ωB97M-V/SMD//B3LYP-D4 with 12 explicit outer waters gives the aqueous equilibrium [Mo(H2O)6]³⁺ + C5H7O2⁻ ⇌ [Mo(C5H7O2)(H2O)4]²⁺ + 2 H2O (ligand, in any protonation state: acetylacetonate) (remark: this method missed its lab check; the method's mean absolute error on like measurements is 2.5 log units) a binding constant expressed as log10 K at 25 °C of 15.1 and a standard reaction Gibbs energy at 25 °C of -86.4 kJ mol⁻¹. optB86b-vdW on r2SCAN geometries gives Au solute in hexagonal Os (osmium) (P63/mmc) (remark: the same calculation in r2SCAN missed its lab check on differences between solutes) an equilibrium activation energy for diffusion by the vacancy mechanism, relative to its most stable site of 5.79 eV. r2SCAN+rVV10//rev-vdW-DF2 predicts that the reaction Si3H8* → SiH3SiHSiH3* + H* on Si-terminated CoSi2(111) precovered with 4.0 (Cp) per nm² (1.49 nm² cell) (remark: the same calculation in rev-vdW-DF2 missed its lab check on clean surfaces' barriers; the layer has a lower arrangement that the search missed; the barrier may be too high, as the path starts above the reactants' lowest state) has a barrier height from the adsorbed reactant to the transition state of 1.71 eV and an apparent activation energy relative to the gas-phase reactant of 1.02 eV. HSE06 ΔSCF on r2SCAN geometries gives the (V_Ga–In_Ga) defect complex in hexagonal gallium nitride (charge -3, atom: Ga with 4 N at 1.84 to 1.99 Å, 3.1 Å from the defect) (remark: such values missed their lab check, which had only other elements) a ΔEB(Ga 2p) relative to the perfect crystal of -1.50 eV. B2GP-PLYP-D3(BJ)//ωB97X-D3(BJ) gives the gas-phase dissociative electron attachment e⁻ + Co(acac)(C2H4) → Co(C2H4) + acac⁻ (acac: acetylacetonato) (remark: not checked against measurements; spin-contaminated; a ground state's spin is unsure) a minimum energy thermochemically required for the reaction at 0 K of 2.11 eV. RPBE on rescaled rev-vdW-DF2 geometries predicts that a layer of atomic O on the Si/Ti-terminated C54-TiSi2(131) surface (axes a < b < c, 9.5 O atoms/nm²) (remark: the same calculation in rev-vdW-DF2 missed its lab check on pure metals) has a mean adsorption energy per O atom, O taken from gaseous H2O minus H2, negative if exothermic of -1.18 eV. PBEsol on r2SCAN geometries gives an extra K atom in amorphous HfAl2O5 (charge +1, Fermi level at mid-gap, mean over cells' lowest sites) (remark: not checked against measurements; a learned potential made the glass; the glass settled further in some cells) a solution energy relative to bulk K of -1.19 eV and an E_sol vs. isolated K atom of -2.12 eV. HSE06//r2SCAN+rVV10 predicts that the removal of one surface atom as SiF4(g) on Si(111), with one OH on each top Si atom, after replacing 5.2 OH per nm² by F (1.15 nm² cell) (remark: not checked against measurements; an upper bound; its electronic state is in doubt) has a lowest-energy removal cost among the sites examined, any ligands taken off the surface of 5.02 eV. HSE06 ΔSCF on r2SCAN+rVV10 geometries gives a Cl atom (in Cl4W; bonded to W, and to Hf of the surface; Cl-W 2.64 Å, Cl-surface Hf 2.59 Å) of the adsorbed product of the step O-H* + WCl5 → O-WCl4* + HCl on hydroxyl-covered monoclinic HfO2(-111) with OH densities of 2.3 nm⁻² (terminal) and 2.3 nm⁻² (bridging) (coverage 0.76 per nm²) (remark: not checked against measurements; the product may have lower forms) a Cl 2p3/2 XPS chemical shift referenced to the Cl atom bonded to H in the free HCl molecule of -3.70 eV. optB86b-vdW on r2SCAN geometries predicts that the point defect Mn_Ta in hexagonal Ta2AlC (P63/mmc) (remark: not checked against measurements) has a Mn impurity formation energy, referenced to bulk Mn and bulk Ta of 1.42 eV. HSE06 on r2SCAN geometries predicts that BAs (F-43m) with Mg on 3.12% of the B sites (1.1×10²¹ cm⁻³) (periodic array of neutral dopants, at the undoped r2SCAN lattice, no spin-orbit coupling) (remark: this method missed its lab check) has an optical hole mass with EF shifted rigidly in the undoped host bands to give the same hole count of 0.352 m0 and an unscreened free-carrier plasma energy from rigid emptying of the undoped host's valence bands to the same hole concentration of 2.11 eV. r²SCAN predicts that an O atom (bonded to 1 In and 2 Ga; 3.25 Å from the defect) at an O vacancy (charge +2; the missing O was bonded to 2 In and 1 Ga; nearest metals In at 2.3 Å, Ga at 2.7 Å, In at 2.8 Å, Ga at 3.1 Å and Ga at 3.3 Å) in amorphous oxide with a metal composition of In:Ga:Zn = 1:4:1 (remark: such values missed their lab check; a learned potential made the glass) has a C_Q(¹⁷O) of 5.20 MHz and an electric-field-gradient (EFG) asymmetry η of 0.36. DLPNO-CCSD(T)/CBS//B3LYP-D4 plus ωB97M-V/SMD solvation gives acidic Si–O hydrolysis (cluster: Si(CH3)(OH)2-OSiH3, model for: low-k SiCOH, etchant: aq. H3O⁺) (2 further explicit waters, etchant at 1 mol/L, associative path) (remark: this method missed its lab check; the change with temperature is unreliable; probably too high, as the hydronium must stay beside the bond) a decadic logarithm of the Eyring–Polanyi rate per bond in s⁻¹ at 80 °C with etchant at 1 mol dm⁻³ of -2.3 and a decadic logarithm of the Eyring–Polanyi rate per bond in s⁻¹ at 160 °C with etchant at 1 mol dm⁻³ of -1.1. harmonic transition-state theory on optB88-vdW//rev-vdW-DF2 predicts that the reaction NiCp(NO)* → Ni(cyclo[CCHCHCHCH])(NO)* + H* on Si-terminated NiSi2(111) precovered with 15.6 Ni per nm² (1.15 nm² cell) (remark: the same calculation in rev-vdW-DF2 missed its lab check on clean surfaces' barriers; may be too fast, as any rise to the separated fragments isn't counted) has a log10 of the forward rate constant in s⁻¹ at 200 °C of 6.5, a log10 of the forward rate constant in s⁻¹ at 300 °C of 7.7, a log10 of the forward rate constant in s⁻¹ at 400 °C of 8.5 and a common logarithm of the reaction probability per molecule striking the surface from the gas at 300 °C of 0.0. r2SCAN on HSE06 geometries gives the (H_i–Al_Si) defect complex in zircon (ZrSiO4) (charge -1, spin 1/2, about C1 symmetry, nucleus: O with 1 Si at 1.61 Å and 2 Zr at 2.17 to 2.19 Å, 2.17 Å from the atom with the most spin) (remark: this charge is never the stable one; the sign means little, as η is near 1) a CQ(¹⁷O) of -2.57 MHz. RPBE//r2SCAN+rVV10 gives the reaction Mn(Me2amd)2* → Mn vacancy + Mn(Me2amd)2(g) (Me2amd = N,N'-dimethylacetamidinate) at a top Mn atom (originally bonded to 5 Cl) on MnCl2(10-14) surface (1.58 nm² cell) (remark: not checked against measurements) an E_des(etch product) of 0.13 eV. r2SCAN on HSE06 geometries predicts that the (Ti_Mg–Sc_Mg) defect complex in B1 magnesium oxide (charge 0, spin 3/2, about C2v symmetry, nucleus: O with 6 Mg at 2.08 to 2.11 Å, 4.7 Å from the atom with the most spin, mean of 2 alike) has a CQ(¹⁷O) of 0.44 MHz and a site spin magnetisation (Voronoi-cell integration) of 0.001 electrons. ωB97M-V/C-PCM//B3LYP-D4 gives neutral hydrolysis of the Si–O bond in the Ga silicate model cluster SiF3-OGa(OH)2(H2O) in water (3 further explicit waters, in pure water, associative path) (remark: this method missed its lab check; includes the metal's uptake of water; the metal may hold too few waters; forms with a further bridge, which can be much lower, were left out) a free energy of the pre-reaction complex with respect to the isolated reactants at 25 °C of -18.7 kJ mol⁻¹, a ΔG‡(TS1) vs. separated reactants (Si–O formation + H transfer, 25 °C) of 13.3 kJ mol⁻¹, a Gibbs energy change from the separated reactants to the first intermediate (adduct) at 25 °C of -7.8 kJ mol⁻¹, a Gibbs free energy change from the isolated reactants to the second transition state (hydrogen transfer) at 25 °C of 14.4 kJ mol⁻¹, a relative Gibbs energy of the adduct INT2 (25 °C, separated reactants as zero) of -4.6 kJ mol⁻¹ and a G_rel of the 3rd TS (Si-O bond-breaking step, T = 25 °C, zero at isolated reactants) of 20.4 kJ mol⁻¹. CCSD(T)//ωB97X-D3(BJ) gives gaseous Sn(allyl)Me3 (name: (allyl)trimethyltin) (remark: not checked against measurements; the ion is at best metastable) an adiabatic electron affinity of -0.48 eV and a negative-ion vertical detachment energy of 0.71 eV. DD-r2SCAN + one-dimensional multiphonon theory with HSE06 coupling predicts that the point defect Ti_La in hexagonal lanthanum oxide (P-3m1) (net spin 0 μB at charge +1 and 1 μB at charge 0) (remark: the carrier changes its orbital on the way; from an extrapolated curve; such values missed their lab check badly, and real capture can be far faster) has a direct multiphonon electron capture cross-section at 300 K, charge state +1 of 1.9e-14 cm². HSE06 ΔSCF on r2SCAN geometries predicts that Te on As's site next to a vacancy of As in zinc-blende AlAs (F-43m) (charge 0, atom: Te with 4 Al at 2.67 to 3.10 Å, part of the defect) (remark: such values missed their lab check, which had only other elements; one k-point can split like atoms by about 0.3 eV) has a Te 3d core-level shift with respect to Te_As in the +1 charge state of -0.56 eV. HSE gives Hf substitution at Mo paired with a neighbouring H adatom, free-standing 2D 2H-MoTe2 (remark: the same atoms are lower as another defect; such sites, shapes and spins missed their lab check) a shortest H–Hf interatomic distance at charge -1 of 1.97 Å and an atomic charge of H by Bader partitioning, total charge -1 of -0.24 e. RPBE ΔSCF on r2SCAN+rVV10 geometries gives a C atom (bonded to 3 H and B) of intact adsorbed BMe3 on pristine TiN (100) facet (coverage 0.86 per nm²) (remark: its lab check passed, but had no case like this; the hole is probably overscreened in this small cell) a C 1s binding energy (referenced to the Fermi level, calibrated to one measured line) of 284.68 eV. r2SCAN+rVV10//rev-vdW-DF2 gives the reaction Rh(C2H4)2(acac)* → Rh(C2H4)(acac)* + C2H4* on Rh(111) precovered with 15.9 Zn per nm² (1.57 nm² cell, acac: acetylacetonate) (remark: the same calculation in rev-vdW-DF2 missed its lab check on clean surfaces' barriers; the slab's lower magnetic state isn't used) a barrier height from the adsorbed reactant to the transition state of 0.59 eV and an apparent activation energy relative to the gas-phase reactant of -0.42 eV.